Computed values

Q: What does RPBE//r²SCAN+rVV10 give for the reaction OH(surface) + 1/2 F2(g) → F(surface) + 1/2 O2(g) + 1/2 H2(g) on AlN(10-10), with one OH on each top Al and one H on each top N, after replacing 6.5 OH per nm² by F (0.93 nm² cell) (remark: not checked against measurements; the starting surface has a lower form)?
A: The coverage-averaged reaction energy, 0 → this coverage is -0.87 eV.